DFT results

formula  case  functional  remark  result
Si(110), with one H on each top Si atom, then modified (added HF: 1.6 per nm²)  recoil ejection of H from the surface, kick along the outward normal to the H atom, which has 1 H-Si bond to the surface and lies 0.71 Å below the highest atom, 1.25 nm² cell at 0 K, one trajectory after a recoil of 4.434 eV  r2SCAN molecular dynamics  -  PE gain (t = 1.88 fs) 0.42 eV; PE gain (t = 3.95 fs) 1.55 eV; PE gain (t = 6.54 fs) 2.78 eV; PE gain (t = 10.15 fs) 3.43 eV; PE gain (t = 14.98 fs) 3.72 eV; PE gain (t = 22.2 fs) 3.94 eV
restructured clean monoclinic HfO$_2$(001) slab  one impact of a neutral 25 eV Ar atom, along the normal, aimed 0.1 Å from the highest Hf atom, closest distance of the line 1.72 Å to O at the top and 0.10 Å to Hf 0.9 Å below the top, with the slab at 0 K, depths taken from the host's highest atom, positive beneath, negative above  r2SCAN molecular dynamics  one trajectory, not a mean  PE gain (t = 39.9 fs) 3.00 eV; PE gain (t = 48.6 fs) 3.77 eV; PE gain (t = 57.1 fs) 5.88 eV; PE gain (t = 65.6 fs) 7.13 eV; PE gain (t = 107.8 fs) 7.72 eV; PE gain (t = 275.8 fs) 5.10 eV